Computed values

tetragonal WMo$_2$O$_6$ in P4$_2$/mnm, tetragonal by r2SCAN+U with independent particles and r2SCAN+U's gap => polarization-dependent absorption edge shift 0.00 eV, independent-particle electronic dielectric constant 6.88, α at λ = 589 nm 9.06 per μm, theoretical maximum solar cell efficiency for a film 30 nm thick 10.7 %
monoclinic Ba$_2$AuO$_3$ in C2/m, monoclinic by r2SCAN with independent particles and HSE06's gap => polarization-dependent absorption edge shift 0.49 eV, independent-particle electronic dielectric constant 5.22, theoretical maximum solar cell efficiency for a film 500 nm thick 5.4 %, α at λ = 589 nm 0.00 per μm